DFT results

compound	space group	case	functional	result
ScInN₂	-	film, in (112̄0) orientation,, about 7 Å thick, with Al for the outermost Sc	DFT-PBE	E_vac − E_CBM 4.16 eV
ScAlN₂	P3m1, #156	-	MACE-MPA-0 (machine-learned potential)	highest Γ-point phonon frequency of the simulation cell 754.7 cm^-1
HfTiO4	P21/m	neutral Ti vacancy, 24-atom cell, from the pure elements	MACE-MPA-0 (machine-learned potential)	energy of formation 11.51 eV
Mg3Zn2CdO6	P31m	(10-10) surface, 14.9 Å film	DFT-r2SCAN	E_vac − E_CBM 3.93 eV
GeSnSSe	R3m, #160	(112̄0) facet, 4.0 Å film	PET-OMat-S (machine-learned potential)	surface energy per unit area 0.13 J/m²
TaN	-	film, in (101̄0) orientation,, about 8 Å thick	WC	DOS near EF (about ±0.2 eV) 0.383 states/eV per atom
LaY4N5	R-3m	-	DFT-PBE	computed minimum vertical band gap 0.450 eV
Si2CO6	C2	Sb substituting for Si, 12.5% Sb	PBE+D4	net μ_spin per cell 1 μ_B; maximum local spin moment 0.423 μ_B